Calculations on the reaction O-H* + Ru(EtCp)2 → O-Ru(EtCp)* + EtCpH (Ru(EtCp)2 = bis(ethylcyclopentadienyl)ruthenium) at a full inhibitor layer of methanesulfonic acid (bound by MeSO3H + OH* → CH3SO3* + H2O; 0.7 per nm²) on methylated amorphous SiO$_{2}$ as a model for SiOCH, with 2.8 Si–CH$_{3}$ nm⁻² and 1.4 OH nm⁻² (1.45 nm² cell, gas at 10 Pa) with transition-state theory on r2SCAN+rVV10 (remark: not checked against measurements; one patch of a glass that a learned potential made; the slab may have a lower form; with estimated vibrations) yield a common logarithm of k$_{des}$ in s⁻¹ for the volatile product at 250 °C of 6.8 and a log10 of the fraction of impinging molecules that react at 250 °C of -22.6.